We ran VASP (PBEsol with hybrid band edges) on Al-doped 4H-SiC (N_Al = 10^20 cm⁻³, T_growth = 2100 °C, anion share = 1) and found that its log₁₀ of the valence-band hole concentration in cm⁻³ is 17.60, its acceptor ionization energy is 0.354 eV and its supersaturation Δμ is -0.183 eV. We ran our DFT code (r2SCAN) on beryllium-doped GaAs containing 40 mol% GaP, with a dopant concentration of 10^17.9 cm⁻³, grown at 900 °C and anion share 0.4 and found that its log₁₀ of the valence-band hole concentration in cm⁻³ is 17.83 and its supersaturation Δμ is -1.09 eV. We ran VASP (PBEsol with hybrid band edges) on ZnTe:As ([As] = 10^16.75 cm⁻³, growth temperature 500 °C, anion share 0.1) and found that its log₁₀ of the valence-band hole concentration in cm⁻³ is 16.72, its acceptor ionization energy is 0.0495 eV, its log10 of the compensating charge density in cm⁻³ is 13.23 and its supersaturation Δμ is -0.474 eV. We ran VASP (PBEsol) on GaSb incorporating 40% AlSb and 10^18.9 zinc atoms per cm³, grown at 520 °C with anion share 0.5 under a hydrogen pressure of 10^−3 bar and subsequently heat-treated at 350 °C and found that its log₁₀ of the valence-band hole concentration in cm⁻³ is 18.90, its log10 of the compensating charge density in cm⁻³ is 13.14, its decimal logarithm of the solubility in atoms per cubic centimetre is 20.44 and its supersaturation Δμ is -0.490 eV. We ran HSE (25% exact exchange in Si, 33% in Ge) defect energies with mass action on Ga-doped Ge (10^20.1 cm⁻³) grown at 650 °C and found that its log₁₀ of the valence-band hole concentration in cm⁻³ is 20.10, its decimal logarithm of the solubility in atoms per cubic centimetre is 20.51 and its supersaturation Δμ is -0.252 eV. When MgTe incorporating 17% ZnTe and 10^15.8 nitrogen atoms per cm³, grown at 700 °C with anion share 0.7 under a hydrogen pressure of 10^0 bar and subsequently heat-treated at 600 °C is calculated with VASP (PBEsol), the log₁₀ of the valence-band hole concentration in cm⁻³ is 15.73 and the supersaturation Δμ is -0.170 eV. We ran our DFT code (r2SCAN) on GaAs incorporating 25% GaP and 10^17 zinc atoms per cm³, grown at 500 °C with anion share 0.7 under a hydrogen pressure of 10^−1 bar and subsequently heat-treated at 475 °C and found that its log₁₀ of the valence-band hole concentration in cm⁻³ is 16.98 and its supersaturation Δμ is -0.950 eV. When GaAs with 30% GaP, doped with 10^18.9 cm⁻³ Mg, grown at 900 °C with anion share 0.5 and 10^−1 bar of hydrogen, annealed at 475 °C is calculated with VASP (PBEsol with hybrid band edges), the log₁₀ of the valence-band hole concentration in cm⁻³ is 18.80, the acceptor ionization energy is 0.0260 eV and the supersaturation Δμ is 0.0946 eV. When BP:Si ([Si] = 10^18 cm⁻³, growth temperature 1100 °C, anion share 0.7) is calculated with our DFT code (r2SCAN), the log₁₀ of the valence-band hole concentration in cm⁻³ is 17.73, the acceptor ionization energy is 0.0762 eV and the supersaturation Δμ is 0.0514 eV. We ran HSE (25% exact exchange in Si, 33% in Ge) defect energies with mass action on Si with 25% Ge, doped with 10^20.02 cm⁻³ Ga, grown at 900 °C and found that its log₁₀ of the valence-band hole concentration in cm⁻³ is 20.02, its decimal logarithm of the solubility in atoms per cubic centimetre is 19.91 and its supersaturation Δμ is 0.0530 eV. We ran our DFT code (r2SCAN) on (Be, Te)-codoped GaAs (10^20.65 and 10^20.05 cm⁻³, respectively) grown at 1000 °C with anion share 0.7 under a hydrogen partial pressure of 10^−1.5 bar and post-annealed at 425 °C and found that its log₁₀ of the valence-band hole concentration in cm⁻³ is 20.52, its log10 of the compensating charge density in cm⁻³ is 19.22, its decimal logarithm of the solubility in atoms per cubic centimetre is 20.81 and its supersaturation Δμ is -0.139 eV. When InSe:Cd ([Cd] = 10^17.55 cm⁻³, growth temperature 650 °C, anion share 1) is calculated with our DFT code (r2SCAN), the log₁₀ of the valence-band hole concentration in cm⁻³ is 17.41, the log10 of the compensating charge density in cm⁻³ is 14.86 and the supersaturation Δμ is -0.00763 eV. When ZnTe, doped with 10^19 cm⁻³ P, grown at 800 °C with anion share 0.35 is calculated with our DFT code (r2SCAN), the log₁₀ of the valence-band hole concentration in cm⁻³ is 19.00, the acceptor ionization energy is 0.0447 eV and the supersaturation Δμ is -0.483 eV. We ran VASP (PBEsol with hybrid band edges) on WSe2, doped with 10^18.5 cm⁻³ Nb, grown at 650 °C with anion share 0.3 and found that its log₁₀ of the valence-band hole concentration in cm⁻³ is 17.77 and its supersaturation Δμ is -0.746 eV. We ran our DFT code (r2SCAN) on Cu2O, doped with 10^18 cm⁻³ Na, grown at 600 °C with anion share 0.4 and found that its log₁₀ of the valence-band hole concentration in cm⁻³ is 19.14 and its log10 of the compensating charge density in cm⁻³ is 13.69. We ran VASP (PBEsol) on beryllium-doped GaP with a dopant concentration of 10^18.1 cm⁻³, annealed at 350 °C after growth at 480 °C, an anion share of 0.8 and a hydrogen partial pressure of 10^−3.5 bar and found that its log₁₀ of the valence-band hole concentration in cm⁻³ is 18.00 and its supersaturation Δμ is -0.155 eV.